{"compound": "O3* → O2* + O* on ethylbenzene-precovered Ru(0001) (1.3 molecules/nm²)", "system": "1.59 nm² cell, PhEt: ethylbenzene", "method": "r²SCAN+rVV10//rev-vdW-DF2", "remark": "the same calculation in rev-vdW-DF2 missed its lab check on clean surfaces' barriers; an adsorbed state may be short-lived; no saddle, as the path falls straight to the products; a reactant or product has no intact minimum", "maximum energy along the proposed path relative to the separately adsorbed products [eV]": 3.26}
{"compound": "the reaction H2* → 2 H* on Mo(110) precovered with 4.5 N(CH3)2 per nm²", "system": "1.12 nm² cell", "method": "rev-vdW-DF2", "remark": "this method missed its lab check on clean surfaces' barriers; the layer rearranges into a higher form than its reference, and a lower one may exist; no saddle, as the path falls straight to the products", "maximum energy along the proposed path relative to the separately adsorbed products [eV]": 1.40, "apparent barrier along the proposed path, referenced to the gas-phase reactant [eV]": -0.02}